DFT results

Task: estimate the HSE06 result for L12 Fe3Al in Pm-3m.
Answer: cell volume per atom 12.9 Å³ per atom